Calculated properties

Crystal; Space group; Theory; Result
Sr2CoWO6; P-1; r²SCAN+U shifted to the HSE06 gap; "long-wavelength refractive index 2.15; high-frequency dielectric constant 4.63; refractive index at 589 nm 2.23; Δn (long-wavelength limit) 0.012; birefringence at a wavelength of 589 nm 0.013; Abbe number 19"
Rb4Ca3Br10; I4/mmm; r²SCAN+rVV10 shifted to the HSE06 gap; "long-wavelength refractive index 1.69; high-frequency dielectric constant 2.84; refractive index at 589 nm 1.71; Δn (long-wavelength limit) 0.003; birefringence at a wavelength of 589 nm 0.003; Abbe number 34"
Sr2MnTeO6; I4/m; r²SCAN+U shifted to the HSE06 gap; "long-wavelength refractive index 1.97; high-frequency dielectric constant 3.87; refractive index at 589 nm 2.02; Δn (long-wavelength limit) 0.034; birefringence at a wavelength of 589 nm 0.038; direct absorption onset at α = 1 μm⁻¹ 3.37 eV"
C25H32F6NO2PRu; P1; r²SCAN+rVV10 shifted to the HSE06 gap; "long-wavelength refractive index 1.73; high-frequency dielectric constant 2.99; refractive index at 589 nm 1.77; Δn (long-wavelength limit) 0.073; birefringence at a wavelength of 589 nm 0.090; Abbe number 25"